compound, space group, case, method, remark, surface energy γ [J/m2]
ReMn2B, Cmcm, (041) surface, DFT (r2SCAN), -, 2.58
ClO3F(10-10), #160, -, r²SCAN+rVV10, -, 0.08
PtPd2P4S2(1 0 0), #14, -, r²SCAN+rVV10, -, 0.25
Tc3N(0001), #194, -, DFT (r2SCAN), -, 1.32
ZnAgPS4(3 0 1), #82, -, r²SCAN+rVV10, -, 0.44
Cr4Ti3C7(01-12), #166, spin-unpolarized, DFT (PBEsol), -, 2.74
Pb4CaTe5(1 1 0), #87, -, r²SCAN+rVV10, -, 0.43
BeRuYB(1 1 0), #33, -, DFT (r2SCAN), -, 1.90
In4AuPt3Mg4Li4(1 1 1), #215, another termination, DFT (PBEsol), -, 1.02
VNiAgO4(3 0 1), #62, -, r²SCAN+U, -, 0.86
InSc2P(10-10), #194, -, DFT (r2SCAN), -, 0.85
CdCu2SiS4(0 1 0), #26, -, DFT (r2SCAN), -, 0.51
Zn4Rb3As4Br(1 0 6), #38, -, DFT (r2SCAN), -, 0.32
BiSn2Te3, Cmcm, (041) surface, r²SCAN+rVV10, -, 0.33
Fe5Co24, I-43m, (110) surface, DFT (r2SCAN), -, 2.42
Mo2BaNa2O8(1 0 0), #15, -, DFT (r2SCAN), -, 0.28
CuLaO3(2 0 -1), #15, -, r²SCAN+U, -, 0.76
(NO)(BF4), Pnma, (211) surface, r²SCAN+rVV10, -, 0.24
ScLiCs2F6(3 3 1), #225, -, DFT (r2SCAN), -, 0.33
Zr3Al3N, Fd-3m, (211) surface, DFT (r2SCAN), -, 1.82
pyrite-type CdSe2, Pa-3, (201) surface, r²SCAN+rVV10, -, 0.56
BiNd2O2(1 0 3), #139, -, r²SCAN+rVV10, -, 0.95
NiCoZr2GeSb(0001), #160, spin-unpolarized, DFT (r2SCAN), may be polar, 1.89
BaHgGeSe4, Ama2, (010) surface, r²SCAN+rVV10, -, 0.53